DFT results

* Mg3PtPd2 (P4/mmm): PBEsol c-axis resistivity–mean free path product 9.420 10⁻¹⁶ Ω m², Poisson's ratio νH in the Hill approximation 0.306, vL (polycrystal) 4.614 km s⁻¹, shear sound speed (polycrystalline) 2.438 km s⁻¹, Debye temperature ΘD from the average sound velocity 325.9 K
* Pt2B (P6_3/mmc): r2SCAN c-axis resistivity–mean free path product 9.807 10⁻¹⁶ Ω m², energy per atom referenced to the Pnnm structure 90.90 meV atom⁻¹
* MgCu2Zn (P4/mmm): r2SCAN c-axis resistivity–mean free path product 7.932 10⁻¹⁶ Ω m²
* RhAuSn2 (P-3m1): r²SCAN+rVV10 c-axis resistivity–mean free path product 18.34 10⁻¹⁶ Ω m²
* CaLa3 (P-6m2), constrained to the CaY3 lattice: PBEsol c-axis resistivity–mean free path product 32.39 10⁻¹⁶ Ω m²
* TaTiB4 (P6/mmm): r2SCAN c-axis resistivity–mean free path product 8.389 10⁻¹⁶ Ω m²
* MgAlB4 (P6/mmm), 1/1 SL: r2SCAN c-axis resistivity–mean free path product 18.45 10⁻¹⁶ Ω m²
* Y3Ru2Cd (P4/mmm), constrained to the Y3Ru2In lattice: r2SCAN c-axis resistivity–mean free path product 13.57 10⁻¹⁶ Ω m²